[r2SCAN with spin–orbit coupling] C7H8N4 (space group P21212, #18): valence-band spin splitting Δ_v = 0.00 meV, magnitude of the conduction-band spin splitting = 0.00 meV
[r2SCAN with spin–orbit coupling] CH3I (space group Pnma): valence-band spin splitting Δ_v = 0.00 meV, valence-band linear Rashba/Dresselhaus spin-splitting coefficient = 0.00 eV Å, magnitude of the conduction-band spin splitting = 0.00 meV, coefficient α of the linear-in-k spin splitting in the conduction band = 0.00 eV Å